DFT results

| Compound | Symmetry | Case | Theory | Result |
|---|---|---|---|---|
| Hf3RhCo2 | P4/mmm | neutral Co monovacancy, cell size N_atoms = 24 | PBEsol | electronic density of states near the Fermi level (within about 0.4 eV) 0.908 states/eV per atom; spin polarisation near the Fermi level -1.64 %; net spin magnetization integrated over the cell 2.553 μ_B; highest spin moment of any atom 0.830 μ_B |
| YSc2RhAl3Si2 | Amm2 | neutral Rh monovacancy, cell size N_atoms = 36 | PBEsol | electronic density of states near the Fermi level (within about 0.4 eV) 0.401 states/eV per atom |
| Co4PtNi15 | P4/mmm | substitutional Pd on the Co site (site 2 of 2), x_Pd = 12.5% | PBEsol | electronic density of states near the Fermi level (within about 0.4 eV) 1.368 states/eV per atom; spin polarisation near the Fermi level -66.34 %; net spin magnetization integrated over the cell 32.72 μ_B; highest spin moment of any atom 1.824 μ_B |
| BaIr2B2 | I4/mmm | neutral Ba monovacancy, cell size N_atoms = 25 | PBEsol | electronic density of states near the Fermi level (within about 0.4 eV) 0.303 states/eV per atom |
| ZrTiCSe | P6_3mc | - | MS0 | electronic density of states near the Fermi level (within about 0.4 eV) 0.272 states/eV per atom |
| Ti4Ru3Cu | Pmmm | - | PBEsol | electronic density of states near the Fermi level (within about 0.4 eV) 0.614 states/eV per atom |
| Au4Ag4Sn | I4/mmm | - | r2SCAN | electronic density of states near the Fermi level (within about 0.4 eV) 0.269 states/eV per atom |
| MoVSn2S8 | P3m1 | substitutional Br on the S site (site 2 of 8), on 1 of 32 sublattice sites | mBEEF | electronic density of states near the Fermi level (within about 0.4 eV) 0.184 states/eV per atom; net spin magnetization integrated over the cell 4.455 μ_B; highest spin moment of any atom 1.485 μ_B |
| K4Au7Ge2 | R-3m | - | PBEsol | electronic density of states near the Fermi level (within about 0.4 eV) 0.239 states/eV per atom |
| InGaNAs | Cm | - | BEEF-vdW | electronic density of states near the Fermi level (within about 0.4 eV) 0.132 states/eV per atom |
| Y6FeIn2 | P-62m | - | r2SCAN | electronic density of states near the Fermi level (within about 0.4 eV) 0.814 states/eV per atom; spin polarisation near the Fermi level 26.09 %; highest spin moment of any atom 2.282 μ_B |
| HfV8Mo2W | P3m1 | - | r2SCAN | electronic density of states near the Fermi level (within about 0.4 eV) 0.706 states/eV per atom; mixing enthalpy with respect to P3m1 HfV8W3 and P3m1 HfV8Mo3 -0.569 meV atom⁻¹ |